Crystal & Symmetry & System & Theory & Remark & Result \\
\hline
reaction dmbd* + O* → CH3C(CH)C(CH2)CH3* + OH* on Ru(10-11) & - & dmbd: 2,3-dimethylbutadiene & RPBE//rev-vdW-DF2 & not checked against measurements & ΔE$_{rxn}$ (species adsorbed separately) 0.36 eV \\
GaAs (F-43m) with Mg on 6.25% of the Ga sites (1.4×10²¹ cm⁻³) & - & periodic array of neutral dopants, at the undoped r2SCAN lattice, no spin-orbit coupling & TASK on r2SCAN geometries & the same calculation in HSE06 missed its lab check & calculated energy gap change due to doping, between the band edges of host character 0.104 eV \\
gaseous phosphoryl chloride (POCl3) & - & O atom (bonded to P), isolated molecule & HSE06 ΔSCF on r2SCAN+rVV10 geometries & - & O 1s ionization potential (IP, relative to vacuum, aligned to one experimental line) 537.88 eV; ΔBE(O 1s) vs. gas-phase H$_2$O (reference O bonded to 2 H) -2.02 eV \\
monoclinic HfO2 & P21/c & S on O's site next to interstitial F, charge +1, on the O site with 3 Hf at 2.04 to 2.14 Å & r²SCAN & - & Hf Bader charge (one atom, 2.0 Å from the defect center) 2.55 e; Hf Bader charge (one atom, 2.2 Å from the defect center) 2.66 e; O Bader charge (one atom, 2.4 Å from the defect center) -1.26 e; O QTAIM charge (single atom, 2.6 Å from the defect centre, lower-valued of 2 site types there) -1.30 e; Bader charge on a single O atom at 2.6 Å from the defect centre, the higher of 2 distinct values there -1.21 e; Hf Bader charge (one atom, 2.6 Å from the defect center) 2.65 e \\
glassy InGaZnO$_4$ & - & Ga atom (bonded to 4 O at 1.80 to 1.92 Å), no defects, quench #2 & r²SCAN & such values missed their lab check; a learned potential made the glass & NQCC C_Q for Ga-71 20.9 MHz; η (EFG) 0.49 \\
clean α-Al$_2$O$_3$(0001) & - & surface Al atom (bonded to 3 O, and to F of the adsorbate; 0.4 Å above the adsorbate-free surface's top heavy atom) beside intact adsorbed SiF4, adsorbed at an areal density of 0.73/nm² & HSE06 ΔSCF on r2SCAN+rVV10 geometries & its lab check passed, but had no case like this; partly dissociated, with a bond stretched by over 18%; a bond of the surface opens & ΔBE(Al 2p3/2) vs. the substrate peak 0.86 eV \\
the gas-phase dissociation TeH(vinyl) → Te(vinyl) + H & - & - & ωB97M-V//ωB97X-D3(BJ) & not checked against measurements & D_0 2.63 eV \\
anatase-phase TiO$_2$ with 2 B substituted for Ti and 1 O atom removed in a cell of 8 formula units & - & minimum-energy configuration among those examined, at zero applied stress & r2SCAN+rVV10 & this method missed its lab check; the rutile cell is probably only metastable; the anatase cell is probably only metastable; these methods wrongly put other TiO2 phases below rutile & energy relative to rutile -48.3 meV per formula unit \\
gas-phase reaction SnF4 → SnF3 + F & - & - & a collision-limit estimate on ωB97M-V//PBE0-D3(BJ) & not checked against measurements & log10(k∞,max/s⁻¹) at 200 °C -31.0; log10(k∞,max/s⁻¹) at 300 °C -22.5; log10(k∞,max/s⁻¹) at 400 °C -16.5 \\
CsCl-type NiBe & - & - & RPBE & not checked against measurements; the lattice has imaginary phonons at 295 K in one or more functionals & Fermi surface area (both spin channels included) 41.8 Å⁻²; ⟨v$_F$⟩ 5.99 ×10⁵ m/s; g(E$_F$), electronic density of states per atom at the Fermi level 0.705 states/(eV atom) \\
MoOI$_2$* → MoOI* + I* on the Si-terminated tetragonal MoSi$_2$(112) surface & - & - & RPBE//rev-vdW-DF2 & the surface itself rearranges; no saddle, as the path falls straight to the products; the top lies below the separated reactants or products & barrier along the proposed path, relative to the adsorbed reactant -0.28 eV \\
N(CH$_3$)$_2$ on Mo(111) & - & surface cell area 1.2 nm² & rev-vdW-DF2 & - & Φ(θ = 3.3 nm⁻²) 3.02 eV; mean Bader charge per adsorbate at 3.3 per nm² -0.62 e; Φ(θ = 4.2 nm⁻²) 2.96 eV; mean Bader charge per adsorbate at 4.2 per nm² -0.59 e; Φ(θ = 5.0 nm⁻²) 2.89 eV; mean Bader charge per adsorbate at 5.0 per nm² -0.59 e \\
tausonite (SrTiO$_3$) & - & substitutional Ni on the Ti site & r²SCAN & - & N$_{unpaired}$ (q = 0) 0.0; N$_{unpaired}$ (q = -2) 2; on-site magnetic moment of Ni in the -2 charge state, integrated over the PAW sphere 1.64 μ_B \\
amorphous Al$_2$O$_3$ layer between (110)-oriented tungsten electrodes with an additional 6.2 oxygen atoms per square nanometre & - & O atom (bonded to 2 Al at 1.84 to 1.85 Å and 1 W at 2.17 Å; 3.1 Å from the defect's centre; 2.2 Å into the amorphous Al2O3 from the electrode's outer plane) at Al on W's site (in the electrode's outer plane) in a stack & LAK ΔSCF on r2SCAN geometries & atoms' shifts narrowly missed their lab check; one small model of the interface; the stack has a lower, rebuilt form; includes a wider rearrangement of the stack; the shift's zero is unsure by a few tenths of an eV & O 1s XPS chemical shift from the mean binding energy 3–5.5 Å from the metal electrode in defect-free amorphous Al$_2$O$_3$ -1.62 eV \\
dissociative electron ionisation of an isolated C$_2$HF$_3$ molecule into C$_2$F$_3$⁺, atomic hydrogen and 2 outgoing electrons & - & parent molecule: trifluoroethylene & B2GP-PLYP-D3(BJ)//ωB97X-D3(BJ) & this method's mean absolute error is over its lab check's limit; a ground state's spin is unsure & thermochemical onset at 0 K 14.91 eV \\
the reaction AlH(CH3)* → AlH* + CH3* on Al-terminated Al3Ti(110) & - & - & rev-vdW-DF2 & this method missed its lab check; the saddle is mainly another motion than the bond's breaking & activation barrier relative to the adsorbed reactant 0.55 eV \\
Ag & Fm-3m & slip by 1/2[1-10] on (111) & LDA on r2SCAN geometries & not checked against measurements & unstable stacking energy, atoms relaxed only perpendicular to the fault plane 396 mJ/m² \\
sinoite (Si$_2$N$_2$O) & - & substitutional Cu on the Si site, charge -1, spin 1, about C1 symmetry, nucleus: Si with 1 O at 1.63 Å and 3 N at 1.69 to 1.74 Å, 3.14 Å from the atom with the most spin & HSE06 & - & spin density integrated over the atom's Voronoi cell 0.005 electrons; l = 0 projected spin population in the atom's PAW sphere -0.001 electrons; spin-up minus spin-down p occupation in the atom's PAW sphere -0.001 electrons; d-orbital spin population in the atom's PAW sphere 0.004 electrons \\
a-TiO$_2$ with a surface OH coverage of 4.1 per nm² & - & reaction SiMe2(NMe2)2 → SiMe2(NMe2)* + NMe2* (SiMe2(NMe2)2 = bis(dimethylamino)dimethylsilane), 1.46 nm² supercell & ωB97M-V//r2SCAN+rVV10 & not checked against measurements; one patch of a glass that a learned potential made & reaction energy from the separated reactants to the adsorbed products, with the surface annealed -1.42 eV \\
a shorted capacitor of polar (Pca21) Hf0.5Zr0.5O2 (001) between Mo(110) electrodes & - & 8 cation planes thick, ordered alloy, bcc Mo strained to fit the film, abrupt single-domain model, polarization counted from cubic fluorite, with W in place of all the outermost cations and 1 O added for each outermost cation at its top interface, polarized away from the top interface, planes counted from the interface that the polarization points away from & r2SCAN+rVV10 & not checked against measurements; the film became distorted at an interface & out-of-plane component of the cation–anion relative polar displacement for cation layer 7 0.24 Å \\
H2 adsorbed on Rh(211) & - & - & rev-vdW-DF2 & - & zero-point energy change on adsorption (ΔZPE) 0.07 eV; Bader charge on the adsorbate (net) -0.01 e; ΔΦ (after minus before adsorption) at one adsorbate per 1.07 nm² -0.12 eV; largest harmonic frequency of the adsorbed species 2377 cm-1 \\
the second intermediate in the aqueous cleavage of the Si-Si bond of Si(OH)2F-SiH3 (a cluster model of silicon) by HF2⁻ & - & 3 further explicit waters, etchant at 1 mol/L, associative path; at this point: with the bond broken and a new group on the center & B3LYP-D4/C-PCM & - & distance between the central Si and the leaving Si 4.107 Å \\
a-Si$_3$N$_4$ surface bearing 4.3 NH$_2$ groups and 4.3 NH groups per nm² & - & reaction N-H* + BuCHCH2 → N-(BuCHCH2·H)* (BuCHCH2 = 1-hexene), at a gas pressure of 10 Pa, in a 1.16 nm² simulation cell & transition-state theory on ωB97M-V//r2SCAN+rVV10 & r2SCAN+rVV10 missed its lab check on sticking probabilities; its edge-sharing tetrahedra may be unusually reactive; one patch of a glass that a learned potential made; the slab has a lower form & log10 of the net rate per site in s⁻¹ at 150 °C, for this reaction in the absence of competing ones -22.3; log10 of the net rate per site in s⁻¹ at 250 °C, for this reaction in the absence of competing ones -18.4; log10 of the net rate per site in s⁻¹ at 350 °C, for this reaction in the absence of competing ones -15.8; log10 of the net rate per site in s⁻¹ at 450 °C, for this reaction in the absence of competing ones -13.9 \\
gas-phase dissociative ionization e⁻ + InBr3(thf) → InBr2(thf) + Br⁺ + 2 e⁻ & - & thf: tetrahydrofuran & r2SCAN-D4//ωB97X-D3(BJ) & not checked against measurements & thermochemical onset at 0 K 15.20 eV \\
LiNbO3-type LiTaO$_3$ & - & substitutional Sn on the Ta site, μ$_i$ = μ$_i$(pure element) for every species & rev-vdW-DF2 with HSE06 band edges & not checked against measurements & formation energy ΔE$_f$ with the Fermi level at the center of the bandgap 5.29 eV; most stable charge state with the Fermi level at midgap -1 e \\
a stack of pseudomorphic Al0.25Ga0.75As on GaAs(001) & - & interface 1 & TASK & the alloy is an ordered stand-in; the same calculation in HSE06 missed its lab check & valence band offset (VBM of GaAs less that of Al0.25Ga0.75As) 0.16 eV \\
clean (001) face of TiSi$_2$ in the C54 structure & - & surface Ti atom (bonded to 7 Si, and to O and N of the adsorbate; 0.1 Å above the adsorbate-free surface's top heavy atom) beside intact adsorbed N2O, adsorbed at an areal density of 0.64/nm² & PBEsol ΔSCF on r2SCAN+rVV10 geometries & its lab check passed, but had no case like this; the thin slab distorts; the surface is metastable, as it has a lower form; at best metastable, as a reacted form is lower & ΔBE(Ti 2p3/2) vs. the substrate peak 0.72 eV \\
CH$_3$CH(CH$_3$)NCHCHNC(CH$_2$)CH$_3$ adsorbed on the Ni/Si-terminated NiSi(111) surface & - & - & r2SCAN+rVV10//rev-vdW-DF2 & the same calculation in rev-vdW-DF2 missed its lab check on binding energies & G$_{ads}$ (harmonic), 10 Pa, 200 °C -3.07 eV; G$_{ads}$ (harmonic), 10 Pa, 300 °C -2.72 eV; G$_{ads}$ (harmonic), 10 Pa, 400 °C -2.37 eV \\
an adlayer of atomic H on N-terminated ε-TaN(10-11) & - & 1.12 nm² cell & rev-vdW-DF2 & not checked against measurements; lies above a mixture of thinner and denser layers in rev-vdW-DF2 & adsorbate formation energy averaged over the layer, 10.7 nm⁻², with the chemical potential set by H$_2$(g) -0.67 eV \\
acetic acid adsorbed on 4H-SiC(0001), with one OH on each top Si atom & - & coverage 1.02 per nm², intact & rev-vdW-DF2//r2SCAN+rVV10 & not checked against measurements; an idealized termination & adsorption energy (negative if bound) -0.58 eV \\
methylated amorphous SiO2 (a model of SiOCH), with 2.8 Si-CH3 and 1.4 OH per nm² & - & reaction O-H* + Ru(chd)(CO)3 → O-Ru(CO)3(chd·H)* (Ru(chd)(CO)3 = tricarbonyl(1,3-cyclohexadiene)ruthenium), 1.45 nm² cell & ωB97M-V//r2SCAN+rVV10 & not checked against measurements; one patch of a glass that a learned potential made; the slab may have a lower form & final-state energy with products adsorbed, relative to reactants at infinite separation -0.49 eV \\
fluorite CaF$_2$ & - & substitutional B on the F site & r2SCAN with HSE06 band edges & the host's gap may be too narrow & double acceptor level (1-/2-) above E$_v$ 8.90 eV; double acceptor level (1-/2-) below E$_c$ 0.54 eV \\